HSE gives Sr3Ca4Zn(110) surface (P4/mmm, No. 123) (slab thickness = 13.7 Å) (remark: doubtful: it includes the strain energy of another functional's geometry) a surface energy of 0.38 J/m2. vdW-DF3-opt2 predicts that the (0001) surface of MoPt3Pd3 (P63/m) (9.0 Å film) has a work function of 5.51 eV. HSE gives a neutral lanthanum vacancy (next to 2 P, 1 Sn and 3 Te) in La4SnPTe2 (P2/m, No. 10) (32 atoms per supercell) a density of states within about 0.4 eV of the Fermi level of 0.184 states/eV per atom. r²SCAN gives AcHO2 (P21/m, No. 11) a mean electron effective mass of 0.40 m_e. MGGAC gives a barium dopant on a potassium site (site 3 of 3) in potassium sulphite (P-3m1, No. 164) (substitution level 1/12) (remark: doubtful: the cell's symmetry or starting geometry may have kept it from a lower structure) a calculated widest gap near the Fermi level of 4.875 eV and a calculated gap between filled and empty levels of 0.000 eV. mTASK predicts that the neutral copper interstitial in thallous oxide (R-3m, No. 166) (24 atoms per supercell) has a calculated widest gap near the Fermi level of 0.956 eV and a calculated gap between filled and empty levels of 0.000 eV. GGA-PBEsol predicts that a neutral lutetium antisite on the rhodium site (next to 6 Lu and 3 Sn) in LuRhSn (P31m, No. 157) (pure-element reservoirs, 27-atom supercell) has a formation energy of 2.55 eV. PET-OMat-S (machine-learned potential) predicts that a cadmium dopant on a gold site (site 1 of 3) in La2Au4Ga3Si (C222, No. 21) (substitution level 1/12) has a substitution energy of 0.57 eV. r²SCAN gives a neutral gallium antisite on the lanthanum site in La2Ni3GaGe4 (P-4m2, No. 115) (30 atoms per supercell) a density of states within about 0.4 eV of the Fermi level of 0.425 states/eV per atom. r²SCAN gives Mn6Co5Pt(001) surface (Immm, No. 71) (slab thickness = 18.2 Å) a surface energy of 2.39 J/m2. r²SCAN gives TaCo2Al5(100) surface (I4/mmm, No. 139) (slab thickness = 5.8 Å) a density of states within about 0.2 eV of the Fermi level of 0.328 states/eV per atom and a largest spin moment on one atom of 1.365 μB. r²SCAN gives Mn3FeCo4 (P4/mmm, No. 123) a density of states within about 0.4 eV of the Fermi level of 0.651 states/eV per atom, a spin polarisation near the Fermi level of 53.99 % and a largest spin moment on one atom of 3.181 μB.